DFT results

Co2RhNi3Cd6 [Immm] was studied in r²SCAN, where its lowest zone-center optical phonon frequency (negative if imaginary) equals 33.63 cm^-1.
Mg2SiGePSb3 [P1] was studied in r²SCAN+D3(BJ), where its hole effective mass mh* harmonically averaged over directions equals 0.221 m_0, its Γ-point frequency of the computational cell's topmost phonon branch equals 435.1 cm^-1 and its formation energy referenced to the C2 phases of Mg2Si2PSb3 and Mg2Ge2PSb3 equals -0.727 meV/atom.
Within DD-r²SCANH, Ag2PtF6 [R-3] (+1.5% shear strain between [1-100] and [0001]) is found to have a calculated energy gap of 6.20 eV.
Within r²SCAN+SOC, MgHf2C [R-3m] is found to have a V/N of 18.0 Å³ per atom.
KLaSi2O6 [#225] was studied in PBEsol, where its bulk modulus K equals 229 GPa.
CsSr2F5 [#139] was studied in PET-MAD-S 1.6 (machine-learned potential), where its lowest zone-center optical phonon frequency (negative if imaginary) equals -60.82 cm^-1.
Within HSE06, InGa3AlP5 [#160] is found to have a calculated energy gap of 1.96 eV.
Pt2Cu [#139] was studied in PBEsol, where its (ρλ)_ab equals 4.871 10⁻¹⁶ Ω m² and its c-axis resistivity–mean free path product equals 7.430 10⁻¹⁶ Ω m².
Within r²SCAN, Ba2SrPbTe4 [#10] is found to have a V/N of 40.1 Å³ per atom.
Within r²SCAN, FrBe2BO3F2 [R32] is found to have an a of 4.464 Å, a unit-cell parameter c of 22.03 Å, a mass per unit volume of 4.427 g/cm^3 and an average nearest-neighbour interatomic distance of 1.629 Å.
Within rev-vdW-DF2, Ta3Mo [Fm-3m] is found to have a mean density of states in a window of roughly ±0.2 eV centred on EF of 1.061 states/eV per atom and a mean Fermi velocity ⟨vF⟩ of 6.107 10⁵ m/s.
Ti3Fe2Zn [P4/mmm] was studied in N12, where its mean density of states in a window of roughly ±0.4 eV centred on EF equals 0.701 states/eV per atom.